First-principles data

| Compound | Method | Remark | E(substitutional Li) − E(most stable Li state there) [eV] | Energy of the Li–vacancy complex on Rh sites above the most stable Li configuration there [eV] | Li interstitial(cy) energy relative to the Li ground-state configuration there [eV] |
|---|---|---|---|---|---|
| Li diffusion along the Σ11 [1-10] symmetric tilt boundary with a (113) boundary plane in fcc Rh | r2SCAN | this method missed its lab check | 0.00 | 1.30 | 1.44 |